Simulation summary

SevenNet-l3i5 (machine-learned potential) gives MgInSnAs (P4mm) a c11 of 36.13 GPa, a c12 of 29.09 GPa, a c13 of 20.83 GPa, a c33 of 29.07 GPa and a c44 of -3.37 GPa.